Q: What does DFT (PBEsol) give for WNbSi4 (space group P4/mmm)?
A: The density of states within about 0.2 eV of the Fermi level is 0.238 states/eV per atom, the Drude plasma energy (mean over directions) is 3.741 eV, the Drude plasma energy (in the basal plane) is 4.287 eV, the Drude plasma energy (along c) is 2.286 eV, the resistivity times mean free path, ρλ (mean over directions) is 21.93 10⁻¹⁶ Ω m² and the resistivity times mean free path, ρλ (in the basal plane) is 16.86 10⁻¹⁶ Ω m².

Q: What does DFT (PBE) give for Co2Ni2GeSi3 (space group Pm, No. 6) (-0.5% (001) biaxial strain)?
A: The density of states within about 0.2 eV of the Fermi level is 0.384 states/eV per atom, the energy relative to the unstrained cell is 0.631 meV/atom and the mean in-plane stress, positive in tension is -1.505 GPa.

Task: estimate the DFT (PBE) result for CrB-type CaSi (space group Cmcm) (-2% uniaxial strain along [010]).
Answer: density of states within about 0.2 eV of the Fermi level 0.426 states/eV per atom, mean Fermi velocity 3.556 10⁵ m/s, energy relative to the unstrained cell 2.568 meV/atom and uniaxial stress, positive in tension -1.759 GPa

Task: estimate the DFT (PBE) result for PbBi (space group P4/mmm, No. 123).
Answer: density of states within about 0.2 eV of the Fermi level 0.527 states/eV per atom and mean Fermi velocity 11.01 10⁵ m/s

Task: estimate the WC result for VZrS2Se2 (space group P-3m1, No. 164).
Answer: density of states within about 0.2 eV of the Fermi level 0.426 states/eV per atom, spin polarisation near the Fermi level 63.54 % and largest spin moment on one atom 1.298 μB

Q: What does LAK give for Ba2HfRuO6 (space group P4/mmm) (-0.8% biaxial strain in the (001) plane) (remark: not the ground state)?
A: The density of states within about 0.2 eV of the Fermi level is 0.173 states/eV per atom, the spin polarisation near the Fermi level is -88.56 % and the largest spin moment on one atom is 1.401 μB.

Task: estimate the RPBE result for tantalum digermanide (space group P6_222, No. 180).
Answer: density of states within about 0.2 eV of the Fermi level 0.382 states/eV per atom

Q: What does optB88-vdW give for TaMoCuAl5 (space group P4/mmm) (-2% biaxial strain in the (001) plane)?
A: The density of states within about 0.2 eV of the Fermi level is 0.335 states/eV per atom.

Task: estimate the DFT (PBE) result for γ′-Fe4C (uniaxially strained by +3% along [111]).
Answer: density of states within about 0.2 eV of the Fermi level 1.039 states/eV per atom, spin polarisation near the Fermi level -65.36 %, largest spin moment on one atom 3.026 μB, energy relative to the unstrained cell 2.496 meV/atom and uniaxial stress, positive in tension 3.109 GPa

Q: What does DFT (PBE) give for Ag4CuNiSn2 (space group Pm) (+0.8% biaxial strain in the (100) plane)?
A: The density of states within about 0.2 eV of the Fermi level is 0.357 states/eV per atom, the energy relative to the unstrained cell is 0.584 meV/atom and the mean in-plane stress, positive in tension is 0.685 GPa.

Task: estimate the r2SCAN meta-GGA result for bcc Si (space group Im-3m).
Answer: density of states within about 0.2 eV of the Fermi level 0.424 states/eV per atom and mean Fermi velocity 19.49 10⁵ m/s

Q: What does AM05 give for CoNiGe2 (space group Pmc21) (+1% uniaxial strain along [010])?
A: The density of states within about 0.2 eV of the Fermi level is 0.340 states/eV per atom.

Task: estimate the WC result for gold dioxide (space group I4_1/amd, No. 141).
Answer: density of states within about 0.2 eV of the Fermi level 0.434 states/eV per atom

Q: What does DFT (PBE) give for LuAuGe (space group P6_3mc, No. 186) (uniaxially strained by -1% along [0001]) (remark: doubtful)?
A: The density of states within about 0.2 eV of the Fermi level is 0.152 states/eV per atom.

Q: What does DFT (PBE) give for Ca2Ag3Ga3 (space group Pm, No. 6) (+3% (010) biaxial strain)?
A: The density of states within about 0.2 eV of the Fermi level is 0.495 states/eV per atom, the energy relative to the unstrained cell is 9.448 meV/atom and the mean in-plane stress, positive in tension is 2.272 GPa.

Q: What does RPBE give for MoNbS4 (space group P-6m2) (-1.2% biaxial strain in the (0001) plane)?
A: The density of states within about 0.2 eV of the Fermi level is 0.416 states/eV per atom.

Q: What does r²SCAN+D3(BJ) give for CuAl3 (space group P6_3/mmc, No. 194) (remark: doubtful)?
A: The density of states within about 0.2 eV of the Fermi level is 0.365 states/eV per atom.

Q: What does DFT (PBE) give for Ga2CO (space group P3m1)?
A: The density of states within about 0.2 eV of the Fermi level is 0.128 states/eV per atom.

Q: What does r2SCAN meta-GGA give for Cr3Ir (space group Pm-3n, No. 223)?
A: The density of states within about 0.2 eV of the Fermi level is 1.431 states/eV per atom.

Task: estimate the DFT (PBE) result for Mo2As2O (space group R-3m, No. 166) (uniaxially strained by +3% along [0001], zero transverse strain).
Answer: density of states within about 0.2 eV of the Fermi level 0.816 states/eV per atom

Q: What does DFT (PBE) give for NiCu4Zn5 (space group P4/mmm) (-1.6% biaxial strain in the (001) plane)?
A: The density of states within about 0.2 eV of the Fermi level is 0.329 states/eV per atom and the mean in-plane stress, positive in tension is -0.315 GPa.

Task: estimate the DFT (PBE) result for MnFe2CoNi2 (space group P2/m).
Answer: density of states within about 0.2 eV of the Fermi level 0.702 states/eV per atom, spin polarisation near the Fermi level -44.02 % and largest spin moment on one atom 3.206 μB

Q: What does r2SCAN meta-GGA give for Cu2CdSnO4 (space group P-3m1, No. 164) (pressure: 4 GPa)?
A: The density of states within about 0.2 eV of the Fermi level is 0.311 states/eV per atom, the spin polarisation near the Fermi level is -67.18 % and the largest spin moment on one atom is 0.195 μB.

Task: estimate the DFT (PBE) result for ZrMnAuIn (space group P4mm, No. 99) ((110) biaxial strain, ε∥ = +3%, ε⊥ = 0).
Answer: density of states within about 0.2 eV of the Fermi level 0.789 states/eV per atom, mean Fermi velocity 3.394 10⁵ m/s, spin polarisation near the Fermi level -47.77 %, largest spin moment on one atom 3.373 μB and mean in-plane stress, positive in tension 5.137 GPa